Calculated properties

Crystal, Space group, Case, Functional, Remark, Mean in-plane stress (negative in compression) [GPa]
K3B2Nb3O12, P31m, +2.4% biaxial strain in the (0001) plane, PBEsol, -, 8.127
h-barium titanate, -, -3% biaxial strain in the (0001) plane, PBE, -, -9.989
WMoO6, Pmm2, -4.5% biaxial strain in the (001) plane, PBEsol, -, -15.94
BiInAu4, R3, -3% biaxial strain in the (0001) plane, PBEsol, -, -4.982
Cd4SSe2Te, Pm, "+2% biaxial strain in the (001) plane, other dimensions held", PBEsol, -, 2.062
GeSi5N8, I-4, -1.5% biaxial strain in the (001) plane, PBE, -, -5.092
Pb4C3Ge, P-4m2, +1.5% biaxial strain in the (001) plane, revPBE+D3(BJ), -, 1.121
K2HgO2, I4/mmm, "-3% biaxial strain in the (110) plane, other dimensions held", PBEsol, -, -3.690
WTiTe8, P422, +1.2% biaxial strain in the (001) plane, PBEsol, -, 1.192
CoPdCu, P-3m1, -1.5% biaxial strain in the (0001) plane, PBEsol, doubtful, -6.210
Cu2CaO2, I41/amd, -2% biaxial strain in the (001) plane, PBE, doubtful, -1.829
Zn3HgTe4, P3m1, "+3% biaxial strain in the (11-20) plane, other dimensions held", r2SCAN, -, 2.909